{"formula": "titanium disilicide", "sg": "Cmcm", "case": "Y substitutional on Si, the lowest of the inequivalent sites", "xc": "optB86b-vdW on r²SCAN geometries", "remark": "not checked against measurements", "dissolution energy of Y with elemental bulk Y and Si as reference states [eV]": 1.96}
{"formula": "tantalum hemicarbide", "sg": "P-3m1", "case": "In interstitial", "xc": "RPBE on r²SCAN geometries", "remark": "not checked against measurements; it pushes an atom of C off its site", "In defect formation energy (reference: elemental bulk In) [eV]": 8.79}
{"formula": "palladium silicide", "sg": "P-62m", "case": "Ni interstitial", "xc": "r2SCAN meta-GGA", "remark": "not checked against measurements; it pushes an atom of Pd off its site", "Ni defect formation energy (reference: elemental bulk Ni) [eV]": 0.44}
{"formula": "an extra Ru atom in amorphous ZrSiO4", "case": "charge -1, Fermi level at mid-gap, mean over cells' lowest sites", "xc": "PBEsol on r²SCAN geometries", "remark": "not checked against measurements; a learned potential made the glass", "solution energy with respect to elemental bulk Ru [eV]": 4.90, "solution energy (atomic Ru reference) [eV]": -2.87}
{"formula": "molybdenum monocarbide", "sg": "P-6m2", "case": "K substitutional on Mo, rich limits set by the pure elements or spontaneous vacancies, ignoring other compounds", "xc": "PBEsol on r²SCAN geometries", "remark": "not checked against measurements", "solution energy of K under Mo-rich conditions, relative to bulk K [eV]": 10.18, "solution energy of K under C-rich conditions, relative to bulk K [eV]": 9.73}
{"formula": "ZrN", "sg": "Fm-3m", "case": "interstitial P, most stable site, P takes a site of N and pushes that atom out, P next to 1 N, host N displaced off the lattice sites, P taken from PH3 with release of H2", "xc": "r2SCAN meta-GGA", "remark": "not checked against measurements", "heat of solution without zero-point correction [eV]": 5.71, "zero-point-corrected energy of solution ΔE_sol [eV]": 5.56}
{"formula": "cobalt interstitial in amorphous Y2Si2O7", "case": "charge 0, mean over cells' lowest sites", "xc": "PBEsol on r²SCAN geometries", "remark": "not checked against measurements; a learned potential made the glass; the glass settled further in some cells", "solution energy with respect to elemental bulk Co [eV]": 2.86, "solution energy (atomic Co reference) [eV]": -2.96}
{"formula": "TiAlN2", "sg": "I41/amd", "case": "V_Al–Cl complex, Cl next to 6 N and 3 Ti and 1 Al, one Ti atom moved from its own site to a site of Al, including the vacancy's formation, Cl taken from HCl with release of H2, removed Al referred to the pure element", "xc": "r2SCAN meta-GGA", "remark": "not checked against measurements", "heat of solution without zero-point correction [eV]": 7.85, "zero-point-corrected energy of solution ΔE_sol [eV]": 7.87}